DFT results

| formula | symmetry | functional | unit cell dimension a [Å] | unit-cell parameter c [Å] |
|---|---|---|---|---|
| In2Ga4P5As | P3m1 | r²SCAN | 3.986 | 19.60 |